Ca2Rh2Ga3 in C2/m / r²SCAN / states at the Fermi level 0.36 per eV per atom
Tl2In2TeSe3 in Fmm2 / r²SCAN + spin-orbit coupling / valence spin splitting 8 meV / valence spin splitting coefficient α 0.36 eV Å / conduction spin splitting 8 meV / conduction spin splitting coefficient α 0.22 eV Å
Cs2Ca3Cl8 in C2/m / HSE06 / theoretical band gap 6.6 eV
Cs2VCl6 in I4/mmm / r²SCAN+U+rVV10 / net moment 0.1 μB/atom
Rb2CaCuF6 in P4/mmm / r²SCAN shifted to the HSE06 gap / refractive index at 589 nm (across c) 1.46 / refractive index at 589 nm (along c) 1.44
V3C2As in P63/mmc / r²SCAN / interband ε2 (3 eV) 15 / interband ε2 (5 eV) 13
Mn3Ni2RhAs3 in Amm2 / r²SCAN / states at the Fermi level per eV per atom of its element (Mn 3d) 0.31 / states at the Fermi level per eV per atom of its element (Ni 3d) 0.42 / states at the Fermi level per eV per atom of its element (Rh 4d) 0.52 / states at the Fermi level per eV per atom of its element (As 4s) 0.032 / states at the Fermi level per eV per atom of its element (As 4p) 0.25
IrAsBr2 in P3m1 / r²SCAN+rVV10 / electrons per atom (filled shells, Ir 5d) 8.0 / band centre from the valence band top (filled shells, Ir 5d) -1.92 eV / electrons per atom (filled shells, As 4s) 1.6 / band centre from the valence band top (filled shells, As 4s) -10.90 eV / electrons per atom (filled shells, As 4p) 3.1 / band centre from the valence band top (filled shells, As 4p) -3.76 eV
La2Th2S7 in Imm2 / r²SCAN shifted to the HSE06 gap / refractive index at long wavelengths 2.72 / electronic permittivity 7.40 / refractive index at 589 nm 2.95 / birefringence at long wavelengths 0.029 / birefringence at 589 nm 0.035 / onset of direct absorption at 1 per μm 2.56 eV
TaV2MoO6 in R3 / r²SCAN+U / theoretical band gap 1.7 eV
La4Rh2Ir in Fdd2 / r²SCAN / elastic constant (C44) 19.2 GPa / elastic constant (C55) 20.3 GPa / elastic constant (C66) 19.8 GPa
K5(CN2)3 in Im-3m / r²SCAN / density 2.08 g/cm³
Ga4NbO8 in C2/m / r²SCAN / elastic constant (C11) 207 GPa / elastic constant (C12) 139 GPa / elastic constant (C13) 113 GPa / elastic constant (C22) 319 GPa / elastic constant (C23) 101 GPa / elastic constant (C33) 323 GPa
Ca5GaBr5 in C2/m / r²SCAN+rVV10 / mean electron mass 0.49 m_e
Hf5TiC5 in C2/m / r²SCAN / shear modulus 156 GPa / Young's modulus 378 GPa / Poisson ratio 0.21 / density 11.5 g/cm³ / hydrostatic bulk modulus 217 GPa / universal anisotropy index 0.04
AgMgCl4 in P21/c / r²SCAN+rVV10 / field gradient Vzz (Ag) -10.4 ×10²¹ V/m² / field gradient's asymmetry (Ag) 0.25 / field gradient Vzz (Mg) -0.83 ×10²¹ V/m² / field gradient's asymmetry (Mg) 0.39 / quadrupole coupling size (Mg) 3.99 MHz / highest NQR line (Mg) 1.16 MHz
MgHF in Pmn21 / r²SCAN / distance to the next valence band 1.98 eV
SrMg3Cl8 in R-3m / r²SCAN + spin-orbit coupling / valence spin splitting 0.00 meV / valence spin splitting coefficient α 0.00 eV Å / conduction spin splitting 0.00 meV / conduction spin splitting coefficient α 0.00 eV Å
NbAsO4 in P-1 / r²SCAN+rVV10 / volume 14 Å³/atom
LaAlMoO6 in P312 / HSE06 / theoretical least direct gap 3.66 eV / theoretical band gap with spin-orbit coupling 3.65 eV
CsFeIO6 in P312 / r²SCAN / field gradient Vzz (I) -4.76 ×10²¹ V/m² / field gradient's asymmetry (I) 0.99 / quadrupole coupling size (I) 79.1 MHz / highest NQR line (I) 21.0 MHz / field gradient Vzz (O) 12.9 ×10²¹ V/m² / field gradient's asymmetry (O) 0.39
KBiCrCl6 in C2/c / r²SCAN+U+rVV10 / hole mass (at 3° from a) 9.3 m_e
Sr2PtAuIn4 in Amm2 / r²SCAN / bulk modulus 54 GPa
Y6BS5 in C2/m / r²SCAN / elastic constant (C44) 77.1 GPa / elastic constant (C55) 78.2 GPa / elastic constant (C66) 62.5 GPa / elastic constant (C15) -20.6 GPa / elastic constant (C25) 21.3 GPa / elastic constant (C35) 0.5 GPa